ScZr2Co, (100) film, about 9 Å thick (on the ordered crystal's own axes), with Ir for the outermost Co; PBEsol; mean distance to the nearest neighbour: 2.498 Å; height between the outermost atoms: 8.156 Å; distance from a replaced site to the nearest atom of the rest of the film: 2.577 Å